Calculated properties

| Compound | Space group | Case | Method | Remark | Result |
|---|---|---|---|---|---|
| Sr₃Ag₂Zn₂P₄ | P3̄m1 | - | GGA-PBEsol | - | a-axis length 4.243 angstrom; cell parameter along the c axis 15.20 angstrom |
| MnCo₂Ga₈ | Cmmm | - | HSE | - | DOS within ~0.4 eV of EF 0.316 states/eV per atom; spin polarization near the Fermi level 6.30 %; maximum site-projected spin moment 3.245 Bohr magnetons |
| YScTe | P4/nmm | (100) surface, 6.3 Å film | r2SCAN+SOC | - | DOS within ~0.2 eV of EF 1.091 states/eV per atom |
| Si₇C | Pm | - | HISS | - | DOS within ~0.4 eV of EF 0.020 states/eV per atom |
| Ti3Pd2PtGe2Si | Amm2 | - | PET-OMat-S (machine-learned potential) | - | incompressibility 158 GPa |
| Cd₆SSe₂Te₃ | Pmm2 | neutral Cu interstitial, 24-atom supercell, referenced to the pure elements | HSE | doubtful: it includes the strain energy of another functional's geometry | E_form 1.79 eV |
| Fe8Co | I4/mmm | (110) surface, 11.9 Å film | PBEsol+DMFT | - | highest long-lived on-site d-electron moment in the paramagnetic (PM) phase 2.450 Bohr magnetons; largest unscreened (instantaneous) d-shell local moment 2.708 Bohr magnetons |
| Ni3Au2CuSn6 | P-3m1 | - | SG4 | - | calculated E_gap 0.00 eV |
| ordered PtS₀.₅SeTe₀.₅ | Cm | P-for-S substitution (site 1 of 2), 1 in every 6 substituted | r2SCAN+D3(BJ) | - | DOS within ~0.4 eV of EF 0.206 states/eV per atom |
| Ir₃CuAl₄ | P4/mmm | neutral N interstitial, 32 atoms/cell | r²SCAN | - | largest displacement magnitude among host-lattice atoms 0.294 angstrom |
| CoV | Pm3̄m | (1 1 0) face, 8.1 Å thick layer | optB86b-vdW+SOC | - | DOS within ~0.2 eV of EF 1.203 states/eV per atom; maximum site-projected spin moment 1.184 Bohr magnetons; magnitude of the largest atomic orbital magnetic moment 0.044 Bohr magnetons |
| La₃Pt₄Ga₄ | C2/m | Zn-for-Pt substitution (6-fold site), 1 in every 12 substituted | r²SCAN | - | a-axis length 8.425 angstrom; unit-cell parameter b 14.61 angstrom; cell parameter along the c axis 4.240 angstrom; average of the 6 shortest interatomic distances from the doping site 2.678 angstrom; per-atom volume change ΔV/V0 0.196 % |
| RbScCr₂O₈ | C2/m | - | r²SCAN | - | a-axis length 9.050 angstrom; unit-cell parameter b 5.607 angstrom; cell parameter along the c axis 8.100 angstrom |
| SrAu₂Ag₂ | I4/mmm | Pd-for-Ag substitution, 1 in every 10 substituted | DFT-LDA | doubtful: it includes the strain energy of another functional's geometry | ΔE_sub -0.27 eV |
| 2H-molybdenum ditelluride | P6₃/mmc | Y-for-Mo substitution, 1 in every 8 substituted | DFT-LDA | - | calculated energy gap between occupied and unoccupied states 0.000 eV |
| Pd5Au | C2/m | neutral Au-on-Pd antisite (site 3 of 3), 36-atom cell | SG4 | - | DOS within ~0.4 eV of EF 1.555 states/eV per atom |